r²SCAN+rVV10 run on α-cristobalite SiO2(101) with 4.9 single silanols per nm², O atom (in H3O3Si; bonded to O and Si) of the adsorbed product of the step O-SiH3* + O3 → O-SiH2(OOOH)* (earlier: SiH3(NiPr2) binds at O-H and loses NiPr2 as HNiPr2), coverage 0.61 per nm² (remark: the product may have lower forms) finished: bond length O-O = 1.47 Å, bond length O-Si = 1.67 Å, height above the adsorbate-free surface's top heavy atom = 2.0 Å
HSE06 at r²SCAN's lattice run on monoclinic hafnium oxide, point defect O_i, charge 0, at a 3-fold site of O, C1 symmetry finished: bond length O-O (at the defect) = 1.452 Å
PBEsol at r²SCAN's lattice run on β-Ga2O3 in C2/m, Ti on Ga's site next to interstitial O, charge +1, at a 6-fold site of Ga and a 3-fold site of O, C1 symmetry finished: bond length O-O (at the defect) = 1.495 Å